## orthorhombic ordered Si0.25Ge0.75 [Imm2]
DFT-HSE06 results
calculated lowest direct bandgap: 0.771 eV

## CdHgSSe [P3m1], -2.4% biaxial strain in the (0001) plane, other dimensions held
DFT-PBEsol results
E_strained − E_unstrained: 13.13 meV per atom
average of the two in-plane principal stresses (tension taken as positive): -3.274 GPa

## orthorhombic Pb2Cd2SeTe3 [Fmm2]
DFT-HSE06 results
ΔHf: -0.42 eV per atom

## cubic Pb2Rh [Fm-3m]
DFT-r2SCAN results
bulk elastic modulus: 85 GPa